DFT results

| Compound | Space group | Case | Theory | Remark | Result |
|---|---|---|---|---|---|
| Cd2SeTe | P-4m2 | - | DFT (r2SCAN) | - | directionally averaged hole effective mass (harmonic mean) 0.212 m_e |
| Cd2SeO | P-4m2 | - | r²SCAN+D3(BJ) | doubtful | directionally averaged hole effective mass (harmonic mean) 1.054 m_e |
| strontium lead selenide (Sr5PbSe6) | P-31m | - | WC | - | directionally averaged hole effective mass (harmonic mean) 0.575 m_e |
| Cd2Mg6S5Te3 | P3m1 | +1% (0001) biaxial strain | DFT (r2SCAN) | - | directionally averaged hole effective mass (harmonic mean) 0.388 m_e; elastic strain energy 1.343 meV/atom; half-trace of the in-plane stress tensor (compression negative) 0.850 GPa |
| barium hafnium bismuth oxide (BaHfBi2O8) | C2/m | - | DFT (PBEsol) | - | directionally averaged hole effective mass (harmonic mean) 4.302 m_e |
| fcc argon | - | - | mTASK | doubtful | directionally averaged hole effective mass (harmonic mean) 4.966 m_e |
| C20H10N4S2 | P-1 | - | rVV10 | - | directionally averaged hole effective mass (harmonic mean) 5.831 m_e |
| WMo3S7Te | Pm | - | rev-vdW-DF2 | - | directionally averaged hole effective mass (harmonic mean) 0.909 m_e |